DFT results

Q: What does r²SCAN+rVV10 give for Mo(CO)6 adsorbed on a full inhibitor layer of hexafluoroacetylacetone (enol) (bound by Hhfac → C5HO2F6* + ½ H2; 2.8 per nm²), less one molecule per cell, on pristine TiN(100) (1.78 nm² supercell) (remark: its electronic state is in doubt)?
A: The shortest distance from the molecule's O to the surface's Ti is 2.27 Å, the Mo height of the precursor above the pristine layer's top heavy atom is -0.6 Å and the Bader charge of the adsorbate is -0.01 e.